Calculated properties

Q: What does r2SCAN+U give for BiCrF6 (space group R-3, no. 148)?
A: The electron density-of-states effective mass is 1.9 m₀, the conduction band effective density of states Nc at 300 K is 6.5e+19 per cm³, the E(next same-spin CB) − E(lowest CB) is 0.28 eV, the energy of the opposite-spin conduction band minimum above the CBM is 0.77 eV, the effective hole mass is 3.6 m₀ and the valence-band density-of-states effective mass is 4.6 m₀.

Task: estimate the r2SCAN+rVV10 result for the Mössbauer hyperfine parameters of 57Fe in C8H12Ag2FeN4O2S2 (space group P21/c, no. 14).
Answer: isomeric shift of Fe referred to alpha iron 0.42 mm/s, Fe quadrupole splitting 1.07 mm/s, principal component of the electric field gradient at the iron site 6.41 ×10²¹ V/m² and iron electric field gradient (EFG) asymmetry parameter 0.18

Task: estimate the DFT (r2SCAN) result for HfZn4 (space group Imma, no. 74).
Answer: average QTAIM atomic volume of Hf 15.0 Å³ and average QTAIM atomic volume of Zn 15.7 Å³

Task: estimate the r2SCAN+rVV10 result for C8H10ClN3O2 (space group P-1, no. 2).
Answer: energy separation between the two highest valence bands 0.01 eV

Task: estimate the DFT (r2SCAN) result for Ir2Al8Si (space group C2/m, no. 12).
Answer: Ir 5d orbital occupancy per atom 8.2, occupied Ir 5d band centre relative to EF -3.67 eV, Al 3p orbital occupancy per atom 2.1, occupied Al 3p band centre relative to EF -4.54 eV, Si 3p orbital occupancy per atom 2.8 and occupied Si 3p band centre relative to EF -4.10 eV

Q: What does r2SCAN+U give for Mn2InO5 (space group Pbam, no. 55)?
A: The net magnetic moment μ is 0.00 μB per atom.

Task: estimate the DFT (r2SCAN) result for Ti2AuN (space group R-3m, no. 166).
Answer: atomic volume 13.4 A^3/atom

Task: estimate the r2SCAN+rVV10 result for CsThTe2Br (space group P21/m).
Answer: mean atoms-in-molecules (AIM) charge on Cs 0.81 e, mean atoms-in-molecules (AIM) charge on Th 2.13 e, mean atoms-in-molecules (AIM) charge on Te -1.12 e and mean atoms-in-molecules (AIM) charge on Br -0.70 e

Task: estimate the DFT (r2SCAN) result for RaPtH6 (space group R-3m, no. 166).
Answer: Pt 5d orbital occupancy per atom 8.8, barycentre of the filled part of the Pt 5d band referenced to the valence band edge Ev -2.33 eV, H 1s orbital occupancy per atom 1.3 and barycentre of the filled part of the H 1s band referenced to the valence band edge Ev -1.99 eV

Q: What does DFT (r2SCAN) give for zinc silicate-V?
A: The electron effective mass along b is 0.33 m₀, the electron effective mass along a is 0.33 m₀ and the electron m* (∥ c) is 0.35 m₀.

Q: What does DFT (r2SCAN) give for Pd8CuTe2 (space group Immm, no. 71)?
A: The plasma energy ħω_p is 3.67 eV, the root-mean-square Fermi velocity is 4.81 ×10⁵ m/s, the resistivity–mean free path product (ρλ) is 18.6 ×10⁻¹⁶ Ω m², the lowest Drude plasma frequency is 3.16 eV, the maximum plasma energy ħω_p is 4.35 eV and the figure of merit ρλ along the optimal transport axis is 13.5 ×10⁻¹⁶ Ω m².

Task: estimate the DFT (r2SCAN) result for Mg8Pd2Pt (space group Immm, no. 71).
Answer: Pd 4d orbital occupancy per atom 9.7, occupied Pd 4d band centre relative to EF -3.31 eV, Pt 5d orbital occupancy per atom 9.5 and occupied Pt 5d band centre relative to EF -3.30 eV

Task: estimate the DFT (r2SCAN) result for K2PbSnO4 (space group Pmn21, no. 31).
Answer: E_form -1.59 eV/atom

Q: What does DFT (r2SCAN) give for AgCuVO4 (space group I-4, no. 82)?
A: The electron effective mass is 2.00 m₀.

Q: What does r2SCAN+rVV10 give for FrBiS2 (space group R-3m, no. 166)?
A: The computed bandgap is 1.50 eV.

Task: estimate the DFT (r2SCAN) result for Sc2PdGa (space group P4/mmm, no. 123).
Answer: reflectance at a wavelength of 450 nm 43 %, reflectance at a wavelength of 550 nm 46 %, reflectance at a wavelength of 633 nm 53 % and reflectance at a wavelength of 650 nm 54 %